Compound & Case & Functional & Hf-Cl distance of the newly formed bond in the product [Å] \\
\hline
hydroxylated HfO$_2$($\bar{1}$11) in the monoclinic phase, with terminal OH at 2.3 per nm², bridging OH at 2.3 per nm² and H$_2$O at 2.3 per nm² & etch step *Hf + *OH + HCl(g) → *Hf-Cl + H2O(g) (HCl turning OH into H2O), 1.31 nm² cell & r2SCAN+rVV10 & 2.58 \\